Ta(N(CH3)2)5 + Al(CH3)3 → Ta(N(CH3)2)4(CH3) + Al(N(CH3)2)(CH3)2 (gas phase) / PW6B95-D3(BJ)//ωB97X-D3(BJ) (remark: not checked against measurements) / reaction enthalpy at 298 K -1.4 kJ/mol
protolysis reaction HfCl4(g) + CH3C(O)OH(g) → Hf(CH3C(O)O)Cl3(g) + HCl(g) / CCSD(T)//ωB97X-D3(BJ) (remark: the same calculation in ωB97M-V missed its lab check on transition metals' reaction enthalpies) / reaction enthalpy at 298 K -24.7 kJ/mol
gas-phase abstraction pathway from Ta(CH3)3Cl2 + OH to Ta(CH2)(CH3)2Cl2 + H2O / r2SCAN-D4//ωB97X-D3(BJ) (remark: the same calculation in ωB97M-V missed its lab check on transition metals' reaction enthalpies) / reaction enthalpy at 298 K -91.1 kJ/mol
reaction of SiBr4 with (CH3)2NNH2 to form SiBr3NHN(CH3)2 and HBr in the gas phase / CCSD(T)//ωB97X-D3(BJ) / reaction enthalpy at 298 K -2.7 kJ/mol
reaction of Ta(CH3)3Cl2 with CH3CH2OH to form Ta(CH3CH2O)(CH3)2Cl2 and CH4 in the gas phase / PW6B95-D3(BJ)//ωB97X-D3(BJ) (remark: the same calculation in ωB97M-V missed its lab check on transition metals' reaction enthalpies) / reaction enthalpy at 298 K -181.3 kJ/mol
gas-phase oxidative addition Ru(chd)(CO)2 + GeH4 → RuH(GeH3)(chd)(CO)2, chd: 1,3-cyclohexadiene / PBE0-D3(BJ)//ωB97X-D3(BJ) (remark: the same calculation in ωB97M-V missed its lab check on transition metals' reaction enthalpies; a species has a lower, rearranged form) / reaction enthalpy at 298 K -108.6 kJ/mol
gas-phase ligand exchange Pt(CH3)2(cod) + SiH3N(CH3)2 → Pt(N(CH3)2)(CH3)(cod) + SiH3CH3, cod: 1,5-cyclooctadiene / PBE0-D3(BJ)//ωB97X-D3(BJ) (remark: not checked against measurements) / reaction enthalpy at 298 K 44.7 kJ/mol
the gas-phase abstraction MoH2(EtCp)2 + H → MoH(EtCp)2 + H2 / ωB97M-V//ωB97X-D3(BJ) (remark: this method missed its lab check on transition metals' reaction enthalpies) / reaction enthalpy at 298 K -155.4 kJ/mol / Gibbs energy of reaction at 100 °C and 1 bar -162.3 kJ/mol / Gibbs energy of reaction at 200 °C and 1 bar -164.0 kJ/mol / Gibbs energy of reaction at 300 °C and 1 bar -165.7 kJ/mol / Gibbs energy of reaction at 400 °C and 1 bar -167.3 kJ/mol
reaction of TiFI3 with HF to form TiF2I2 and HI in the gas phase / PW6B95-D3(BJ)//ωB97X-D3(BJ) (remark: the same calculation in ωB97M-V missed its lab check on transition metals' reaction enthalpies) / reaction enthalpy at 298 K -27.9 kJ/mol
gas-phase ligand exchange Ga(CH3)3 + Si(CH3)3(N(CH3)2) → Ga(N(CH3)2)(CH3)2 + Si(CH3)4 / r2SCAN-D4//ωB97X-D3(BJ) (remark: not checked against measurements) / reaction enthalpy at 298 K -16.0 kJ/mol
the gas-phase silylation ReCl5 + SiHCl3 → Re(SiCl3)Cl4 + HCl / PW6B95-D3(BJ)//ωB97X-D3(BJ) (remark: not checked against measurements; strong spin-orbit coupling is left out; an atom bridges the metal and another atom in the product) / reaction enthalpy at 298 K 40.5 kJ/mol
ligand redistribution HfH2Cl2(g) + AlH3(g) → HfH3Cl(g) + AlH2Cl(g) / ωB97M-V//ωB97X-D3(BJ) (remark: not checked against measurements) / reaction enthalpy at 298 K 53.5 kJ/mol / Gibbs energy of reaction at 100 °C and 1 bar 49.9 kJ/mol / Gibbs energy of reaction at 200 °C and 1 bar 48.7 kJ/mol / Gibbs energy of reaction at 300 °C and 1 bar 47.4 kJ/mol / Gibbs energy of reaction at 400 °C and 1 bar 46.1 kJ/mol
the gas-phase protolysis CuI + HN(CH3)2 → Cu(N(CH3)2) + HI / PW6B95-D3(BJ)//ωB97X-D3(BJ) (remark: the same calculation in ωB97M-V missed its lab check on transition metals' reaction enthalpies) / reaction enthalpy at 298 K 193.5 kJ/mol
the gas-phase insertion TiF4 + GeH2 → Ti(GeH2F)F3 / CCSD(T)//ωB97X-D3(BJ) (remark: the same calculation in ωB97M-V missed its lab check on transition metals' reaction enthalpies; the bond is only partly broken in the product) / reaction enthalpy at 298 K -48.7 kJ/mol
the gas-phase oxidative addition Rh(CH2CHCH2)(CO)2 + SiH2Cl2 → Rh(CH2CHCH2)(SiH2Cl)Cl(CO)2 / PBE0-D3(BJ)//ωB97X-D3(BJ) (remark: the same calculation in ωB97M-V missed its lab check on transition metals' reaction enthalpies; the path may end in a higher isomer of the product) / reaction enthalpy at 298 K 12.0 kJ/mol
gas-phase oxidative addition of HBr to RhCl(CO)2 to form RhHBrCl(CO)2 / PBE0-D3(BJ)//ωB97X-D3(BJ) (remark: the same calculation in ωB97M-V missed its lab check on transition metals' reaction enthalpies) / reaction enthalpy at 298 K -50.0 kJ/mol
reaction of TaI5 with CH3SH to form Ta(CH3S)I4 and HI in the gas phase / CCSD(T)//ωB97X-D3(BJ) (remark: the same calculation in ωB97M-V missed its lab check on transition metals' reaction enthalpies) / reaction enthalpy at 298 K 6.5 kJ/mol
gas-phase silylation Ir(acac)(CO)2 + Si2Cl6 → Ir(SiCl3)(CO)2 + SiCl3OC(CH3)(CHC(CH3)(O)), acac: acetylacetonate / ωB97M-V//ωB97X-D3(BJ) (remark: not checked against measurements; an atom bridges the metal and another atom in the product) / reaction enthalpy at 298 K 25.6 kJ/mol / Gibbs energy of reaction at 100 °C and 1 bar 17.6 kJ/mol / Gibbs energy of reaction at 200 °C and 1 bar 15.3 kJ/mol / Gibbs energy of reaction at 300 °C and 1 bar 12.8 kJ/mol / Gibbs energy of reaction at 400 °C and 1 bar 10.3 kJ/mol
the gas-phase protolysis Ru(CH3O)F4 + CH3OH → Ru(CH3O)2F3 + HF / PBE0-D3(BJ)//ωB97X-D3(BJ) (remark: the same calculation in ωB97M-V missed its lab check on transition metals' reaction enthalpies; a ground state's spin is unsure) / reaction enthalpy at 298 K -15.9 kJ/mol
gas-phase ligand exchange YCp3 + AlCl3 → YCp2Cl + AlCpCl2 / r2SCAN-D4//ωB97X-D3(BJ) (remark: not checked against measurements) / reaction enthalpy at 298 K 0.8 kJ/mol
reaction of TaH3F2 with H2 to form TaH4F and HF in the gas phase / PW6B95-D3(BJ)//ωB97X-D3(BJ) (remark: the same calculation in ωB97M-V missed its lab check on transition metals' reaction enthalpies) / reaction enthalpy at 298 K 223.0 kJ/mol
protolysis reaction NbBr5(g) + CH3CH(CH3)OH(g) → Nb(CH3CH(CH3)O)Br4(g) + HBr(g) / PW6B95-D3(BJ)//ωB97X-D3(BJ) (remark: the same calculation in ωB97M-V missed its lab check on transition metals' reaction enthalpies) / reaction enthalpy at 298 K -40.3 kJ/mol
ligand redistribution InF3(g) + GeH4(g) → InHF2(g) + GeH3F(g) / PBE0-D3(BJ)//ωB97X-D3(BJ) (remark: not checked against measurements) / reaction enthalpy at 298 K -38.2 kJ/mol
reaction of SiBr4 with CH3C(O)OH to form SiBr3OC(CH3)(O) and HBr in the gas phase / PBE0-D3(BJ)//ωB97X-D3(BJ) / reaction enthalpy at 298 K 3.1 kJ/mol